First-principles data

- ordinary Zn–O bond in the vicinity of the interface of amorphous HfO2 on amorphous In3GaZn2O8, 0.9 Å into the amorphous HfO2 from interface 1, total charge 0, reaction: Zn-O + H2 → Zn-H + H-O: HISS + transition-state theory with a kT/h prefactor (remark: one path at one site in one model; the bonds that change differ from those named; not checked against measurements) log10 of the zero-point-corrected forward rate per second (at 125 °C) -1.6, log10 of the zero-point-corrected forward rate per second (at 400 °C) 4.6, log10 of the zero-point-corrected reverse rate per second (at 125 °C) -0.2, log10 of the zero-point-corrected reverse rate per second (at 400 °C) 5.4
- gaseous SnFBr2, name: dibromofluorotin: CCSD(T)//ωB97X-D3(BJ) (remark: not checked against measurements) vertical ionization energy 9.49 eV, adiabatic ionization energy 8.65 eV, vertical electron affinity 3.40 eV, adiabatic electron affinity 4.09 eV, anion vertical detachment energy 4.50 eV